Computed values

According to HSEsol, the (11-20) surface of CsKPtCl3Br3 (R3m) (7.5 Å film) has a computed minimum vertical band gap of 3.017 eV.
According to HSE06@PBE, W2Mo2S5Se3 (Cm) has a computed bandgap of 1.32 eV.
According to PW91, a (111)-oriented antifluorite Mg$_2$Ge surface (Fm$\bar{3}$m) (3.7-Å-thick slab) has a conduction band minimum below the vacuum level of 2.96 eV.
According to DFT (PBE), a (101)-oriented Bi$_2$O$_2$Te surface (I4/mmm) (7.6-Å-thick slab) has a specific surface energy of 0.44 J m⁻².
According to r2SCANh, the point defect Sb$_{\mathrm{Ag}}^{0}$ (3-fold site) in Ag$_5$HgSbO$_6$ (P$\bar{3}$1c) (26-atom simulation cell) has a computed width of the largest electronic gap close to E$_F$ of 0.583 eV and a computed energy of the lowest unoccupied state relative to the highest occupied state of 0.131 eV.
According to MS2, a (11$\bar{2}$0)-oriented NbS surface (P$\bar{6}$m2) (9.8-Å-thick slab) has a computed bandgap of 0.00 eV.
At the DFT (PBEsol) level, a (001)-oriented orthorhombic NiGe surface (Pnma) (5.8-Å-thick slab) (remark: doubtful: it includes the strain energy of another functional's geometry) shows a specific surface energy of 1.70 J m⁻².
At the DFT (PBEsol) level, a (001)-oriented Au surface (Fm$\bar{3}$m) (6.2-Å-thick slab) shows a density of states N(E) averaged over approximately E$_F$ ± 0.2 eV of 0.348 states/eV per atom.